{"compound": "surface reaction Zn(C2H5)(ads) + MoOF4(ads) → Zn(C2H5)F(ads) + MoOF3(ads) on Mo(110)", "method": "rev-vdW-DF2", "remark": "this method puts whole depositions too far uphill", "surface reaction energy ΔE, each adsorbate in its own cell [eV]": -0.17}
{"compound": "clean silicon (001) surface with a 2×1 reconstruction", "system": "reaction C2H2(g) → C2H2* (addition to dangling bonds; one C atom bonds to each site) at neighbouring atoms of two dimers in one row (bare Si and bare Si), A = 2.36 nm² per surface cell", "method": "r²SCAN+rVV10", "remark": "not checked against measurements", "ΔE_ads before reaction (negative if bound) [eV]": -0.73}
{"compound": "TiAl3", "space_group": "I4/mmm", "system": "Mo on Ti's site, rich limits set by the pure elements or spontaneous vacancies, ignoring other compounds", "method": "PBEsol on r²SCAN geometries", "remark": "not checked against measurements", "dissolution energy of Mo from bulk Mo (Ti-rich) [eV]": 0.20, "dissolution energy of Mo from bulk Mo (Al-rich) [eV]": -1.42}
{"compound": "WAl12", "space_group": "Im-3, cubic", "system": "at the r2SCAN equilibrium geometry", "method": "HSE06", "⟨vF⟩ [×10⁵ m/s]": 7.02}
{"compound": "dissociative ionization of gas-phase SF3Br by electron impact to give SF2Br⁺ + F + 2e⁻", "method": "B2GP-PLYP-D3(BJ)//ωB97X-D3(BJ)", "remark": "not checked against measurements", "thermodynamic threshold energy at 0 K [eV]": 11.65}
{"compound": "added Hg atom in a-Pd78Cu6Si16", "system": "inserted into the largest voids, then relaxed, average over sites", "method": "r²SCAN", "remark": "a learned potential made the glass", "atoms-in-molecules (AIM) charge on Hg at the saddle of the easiest diffusion jump [e]": 0.11, "QTAIM atomic volume of Hg at the saddle point of the hop with the smallest migration barrier [Å3]": 18.1, "atomic magnetic moment of Hg at the saddle of the minimum-barrier hop [μ_B]": 0.0, "distance between Hg and the closest neighboring atom at the saddle point of the lowest-barrier jump [Å]": 2.60}
{"compound": "Ta(NtBu)(NEtMe)3 adsorbed on α-cristobalite SiO2(101) with 4.9 single silanols per nm²", "system": "non-dissociative adsorption, θ = 0.61 nm⁻²", "method": "r²SCAN+rVV10", "remark": "this method missed its lab check", "E_ads (negative for stable adsorption) [eV]": -1.15}
{"compound": "the reaction CH4* → CH3* + H* on Si-terminated tetragonal MoSi2(112)", "method": "harmonic transition-state theory on r²SCAN+rVV10//rev-vdW-DF2", "remark": "the same calculation in rev-vdW-DF2 missed its lab check on barriers", "log₁₀ of the forward rate constant kf (s⁻¹) at 200 °C": -3.4, "log₁₀ of the forward rate constant kf (s⁻¹) at 300 °C": -1.0, "log₁₀ of the forward rate constant kf (s⁻¹) at 400 °C": 0.6, "300 °C reverse rate constant per site at unit coverages, log10(k/s⁻¹)": -7.0, "base-10 logarithm of the reactive sticking coefficient at 300 °C": -12.3}
{"compound": "B3-type AlN with Ga at 83.3% cation-site occupancy", "system": "unstressed, disorder represented by a single Ga40Al8N48 quasirandom cell", "method": "HSE06 on r²SCAN+rVV10 geometries", "remark": "not checked against measurements", "relative energy (wurtzite phase = 0) [meV per formula unit]": 21.4}
{"compound": "gaseous Ti(OH)⁻", "system": "triplet, anion of: hydroxotitanium", "method": "ωB97X-D3(BJ)", "Hirshfeld charge on Ti [e]": -0.63, "charge on the hydroxy group from Hirshfeld population analysis [e]": -0.37, "unpaired spin population on titanium from Hirshfeld analysis": 1.97, "OH ligand Hirshfeld spin population": 0.03}
{"compound": "amorphous phase of Al2O3", "system": "reaction Al-O + NH3 → Al-NH2 + H-O of one molecule with one Al-O bond, lowest value found among bonds of this type", "method": "r²SCAN on r²SCAN+rVV10 geometries", "remark": "barely checked against measurements; a learned potential made the glass; probably about 0.2 eV too low, to judge by coupled cluster on molecules; the search is unsure in glasses with a metal; the molecule may have easier ways to react; includes a lasting rearrangement of the glass", "transition state energy ETS (referenced to the free gas and pristine glass) [eV]": 0.68}
{"compound": "a-InGaZnO (In:Ga:Zn = 1:3:2)", "system": "O atom (neighbours Ga at 1.82 Å (which has 4 O), Ga at 1.84 Å (4 O), Zn at 2.25 Å (5 O), Zn at 2.41 Å (5 O)), melt-quench model no. 2, without defects, 1 eV smearing, energy calibration from the experimental ZnO peak position", "method": "r²SCAN with a full core hole", "remark": "not checked against measurements; a learned potential made the glass", "X-ray absorption cross-section σ at O K-edge peak 1 of 3 [Mb]": 1.48, "peak absorption cross section at the oxygen K edge (2nd peak out of 3) [Mb]": 0.92, "O K-edge XANES peak cross-section (peak 3 of 3) [Mb]": 0.46}
{"compound": "La-substituted rutile TiO2 (8-f.u. supercell, 2 La_Ti, 1 oxygen vacancy)", "system": "lowest-energy configuration sampled, (110) thin film at 0% biaxial epitaxial strain, space group P1, axes referred to ideal rutile with a ≤ b, monodomain at 0 K and constant strain", "method": "r²SCAN+rVV10 with PBEsol's Born charges and ε∞", "remark": "this method missed its lab check; the rutile cell is partly reconstructed; for one orientation of the dopants; undoped rutile TiO2 comes out much too soft", "out-of-plane εr between E = −1 and +1 MV/cm": 13.9, "electric-field-induced polarisation normal to the film plane at 1 MV/cm [μC/cm2]": 1.14, "energy density ∫E dP on charging to 1 MV/cm along the surface normal [J/cm³]": 0.57}
{"compound": "ionization of [NbO(C6H5O2)(OH)2(H2O)] in water to its conjugate base [NbO(C6H4O2)(OH)2(H2O)]⁻ and H⁺", "system": "ligand, in any protonation state: catecholate", "method": "r²SCAN-D4/SMD//B3LYP-D4 with no outer waters and a literature proton hydration energy", "remark": "the same calculation in ωB97M-V/SMD missed its lab check; the method's mean absolute error on like measurements is 4.0 log units", "pKa value at 25 °C": -0.3}
{"compound": "gas-phase reaction Sr(OtBu)2 → Sr(OH)(OtBu) + Me2C=CH2", "method": "r²SCAN-D4//PBE0-D3(BJ)", "remark": "not checked against measurements", "ΔrH(298 K) [kJ/mol]": 66.4}
{"compound": "dissociative electron ionisation of isolated Ir(CO) (products: Ir, CO⁺, 2 e⁻)", "method": "ωB97M-V//ωB97X-D3(BJ)", "remark": "not checked against measurements", "thermodynamic threshold energy at 0 K [eV]": 16.70}